First-principles data

cubic ThFe₂ (Fd-3m) | PET-OMat-S (machine-learned potential) | heat of formation: -0.01 eV/atom
Bi2Te2S (R-3m), +1.6% biaxial strain in the (0001) plane | PBE+D3(BJ) | lattice parameter a: 4.310 Å | c-axis lattice parameter: 28.76 Å | density ρ: 7.593 g/cc | nearest-neighbor distance averaged over all atoms: 3.021 Å | shortest Bi–X distance (X in the first shell): 3.003 Å | longest Bi bond length in the first coordination shell: 3.048 Å; vs measured: unstrained Bi2Te2S (tetradymite, R-3m): a = 4.238, c = 29.589 Å, density 7.581 g/cm³ (natural mineral)
tetragonal La₂CoTiO₆ (P4/mmm) | DFT-PBEsol | V/N: 11.4 A^3/atom
orthorhombic titanium orthosilicate (Cmmm), lattice fixed to that of SnSiO₄ | LDA (VWN) | calculated minimum direct band gap: 0.949 eV